Task: estimate the mBJ result for trigonal K2ScInO4 (space group P-3m1) (superlattice with a 1 + 1 repeat).
Answer: onset of the high-absorption region (α ≥ 10/μm) 5.660 eV, reflectivity R(λ = 589 nm) 7.999 %, refractive index at a wavelength of 589 nm 1.789, extinction coefficient at 589 nm 0.000, refractive index at a wavelength of 193 nm 1.964 and extinction coefficient at 193 nm 0.476

Task: estimate the HSE03 result for trigonal ZnCdC2N4 (space group P-3m1) (superlattice with a 3 + 3 repeat).
Answer: onset of the high-absorption region (α ≥ 10/μm) 4.983 eV, reflectivity R(λ = 589 nm) 12.89 %, refractive index at a wavelength of 589 nm 2.121, extinction coefficient at 589 nm 0.000, refractive index at a wavelength of 193 nm 2.087 and extinction coefficient at 193 nm 1.042

Task: estimate the hybrid DFT (HSE06) result for tetragonal BaPbTi2O6 (space group P4mm) (superlattice with a 1 + 1 repeat).
Answer: onset of the high-absorption region (α ≥ 10/μm) 4.561 eV, reflectivity R(λ = 589 nm) 15.98 %, refractive index at a wavelength of 589 nm 2.332, extinction coefficient at 589 nm 0.000, refractive index at a wavelength of 193 nm 2.281 and extinction coefficient at 193 nm 1.457

Task: estimate the TPSS result for CsScCdS3 (space group Cmcm).
Answer: onset of the high-absorption region (α ≥ 10/μm) 2.795 eV, reflectivity R(λ = 589 nm) 21.89 %, refractive index at a wavelength of 589 nm 2.758, extinction coefficient at 589 nm 0.006, refractive index at a wavelength of 193 nm 1.835 and extinction coefficient at 193 nm 1.345